Simulation summary

ordered Sn1.5Ge0.5SiN4 (space group C2), uniaxial [010] strain of +1.6%, laterally clamped by DFT (PBE) → reciprocal of the direction-averaged inverse hole effective mass 1.653 m_0, elastic strain energy 2.013 meV/atom, σ_uniaxial (tensile > 0) 3.431 GPa
ordered Ge0.75Si0.25O2 (space group C2), +0.8% (010) biaxial strain by DFT (r2SCAN) → reciprocal of the direction-averaged inverse hole effective mass 2.967 m_0
ordered WS0.25Se1.75 (space group P3m1), uniaxial strain ε = -2% along [11-20] by GFN1-xTB (tight binding) (remark: doubtful) → reciprocal of the direction-averaged inverse hole effective mass 0.988 m_0
antifluorite sodium oxide by DFT (PBEsol) (remark: doubtful) → reciprocal of the direction-averaged inverse hole effective mass 4.870 m_0
LuScSi2Se7 (space group C2), P = 8 GPa by DFT (r2SCAN) → reciprocal of the direction-averaged inverse hole effective mass 0.370 m_0
AlBN2 (space group R3) by PBE+D3(BJ) → reciprocal of the direction-averaged inverse hole effective mass 1.365 m_0
Na2SeO3 (space group P321) by DFT (PBEsol) → reciprocal of the direction-averaged inverse hole effective mass 6.293 m_0
MoWS2Se2 (space group P-6m2), +1.5% biaxial strain in the (0001) plane by GFN1-xTB (tight binding) → reciprocal of the direction-averaged inverse hole effective mass 0.999 m_0, elastic strain energy 4.828 meV/atom, direction-averaged in-plane stress σ_ip (positive for tension) 2.769 GPa
Ga2AlP2As (space group P3m1) by DFT (PBEsol) → reciprocal of the direction-averaged inverse hole effective mass 0.178 m_0
cubic double perovskite Sr2CdWO6, P = 2 GPa by DFT (r2SCAN) (remark: doubtful) → reciprocal of the direction-averaged inverse hole effective mass 0.620 m_0
ordered PbHf0.5Ti0.5O3 (space group P4mm), -1% (001) biaxial strain by DFT (PBE) → reciprocal of the direction-averaged inverse hole effective mass 0.549 m_0, elastic strain energy 1.422 meV/atom, direction-averaged in-plane stress σ_ip (positive for tension) -1.521 GPa
ordered In0.4Al0.6As (space group R3m), +3% (0001) biaxial strain by PBE+SOC → reciprocal of the direction-averaged inverse hole effective mass 0.130 m_0
K4P3Cl3 (space group Cm) by rev-vdW-DF2 (remark: doubtful: it relaxed to a cell whose proportions differ from the given one's by over 8%) → reciprocal of the direction-averaged inverse hole effective mass 2.803 m_0
BiNbCl8 (space group C2/m) by PBE+D3(BJ) (remark: doubtful) → reciprocal of the direction-averaged inverse hole effective mass 0.546 m_0
Na3NbO8 (space group I-42m), +2% biaxial strain in the (001) plane by DFT (PBE) (remark: doubtful) → reciprocal of the direction-averaged inverse hole effective mass 5.930 m_0
raspite (PWO) (space group P21/c), uniaxial strain ε = -0.5% along [100] by DFT (PBE) → reciprocal of the direction-averaged inverse hole effective mass 0.772 m_0, elastic strain energy 0.112 meV/atom, σ_uniaxial (tensile > 0) -0.238 GPa
LaScAl2O6 (space group P4/mmm) by DFT (PBE) (remark: doubtful) → reciprocal of the direction-averaged inverse hole effective mass 0.844 m_0
ordered Mg0.25Zn0.75Te (space group Pm) by DFT (PBEsol) → reciprocal of the direction-averaged inverse hole effective mass 0.258 m_0
In2GaAl4P7 (space group Imm2), -1% (001) biaxial strain by DFT (PBE) → reciprocal of the direction-averaged inverse hole effective mass 0.359 m_0, elastic strain energy 1.649 meV/atom, direction-averaged in-plane stress σ_ip (positive for tension) -1.180 GPa
ordered Sn0.5Ge0.5N (space group Ima2), -0.75% (001) biaxial strain by DFT (r2SCAN) → reciprocal of the direction-averaged inverse hole effective mass 0.575 m_0, elastic strain energy 1.426 meV/atom, direction-averaged in-plane stress σ_ip (positive for tension) -1.905 GPa
PbSi5C6 (space group P3m1) by GFN1-xTB (tight binding) → reciprocal of the direction-averaged inverse hole effective mass 1.513 m_0, G_Hill 117.2 GPa, E_Hill 289.9 GPa, single-crystal elastic constant C11 357.4 GPa, single-crystal elastic constant C12 113.9 GPa
Ba2ZrSnO6 (space group Fm-3m), uniaxial strain ε = -0.75% along [111] by DFT (PBE) (remark: doubtful) → reciprocal of the direction-averaged inverse hole effective mass 1.227 m_0
TaNO (space group C2/m), +0.8% uniaxial strain along [100] by RPBE (remark: doubtful) → reciprocal of the direction-averaged inverse hole effective mass 1.148 m_0
Cd3HgZn2Se6 (space group Cm) by DFT (r2SCAN) → reciprocal of the direction-averaged inverse hole effective mass 0.225 m_0
ordered Mg0.25Cd0.25Zn0.5O (space group P3m1), -0.75% (0001) biaxial strain by PBE+D3(BJ) → reciprocal of the direction-averaged inverse hole effective mass 0.590 m_0
wurtzite MgO (space group P63mc), +3% biaxial strain in the (11-20) plane, other dimensions held by DFT (PBEsol) → reciprocal of the direction-averaged inverse hole effective mass 0.976 m_0, elastic strain energy 15.55 meV/atom, direction-averaged in-plane stress σ_ip (positive for tension) 6.919 GPa
Cd5ZnS5Se (space group P31m) by DFT (r2SCAN) → reciprocal of the direction-averaged inverse hole effective mass 0.413 m_0, G_Hill 18.63 GPa, E_Hill 50.73 GPa, single-crystal elastic constant C11 86.13 GPa, single-crystal elastic constant C12 50.45 GPa
ordered CdSe0.2Te0.8 (space group I-4), uniaxial strain ε = +1.5% along [110] by DFT-LDA → reciprocal of the direction-averaged inverse hole effective mass 0.114 m_0, elastic strain energy 0.759 meV/atom, σ_uniaxial (tensile > 0) 0.505 GPa
LaScO3 (space group R-3c) by DFT (r2SCAN) → reciprocal of the direction-averaged inverse hole effective mass 0.865 m_0
Li2BiNbO6 (space group R-3) by DFT (r2SCAN) → reciprocal of the direction-averaged inverse hole effective mass 1.998 m_0
HfSi4C5 (space group P3m1) by DFT (PBEsol) → reciprocal of the direction-averaged inverse hole effective mass 0.785 m_0
Li2W2O7 (space group P-1), +2% biaxial strain in the (001) plane by optB88-vdW (remark: doubtful) → reciprocal of the direction-averaged inverse hole effective mass 4.592 m_0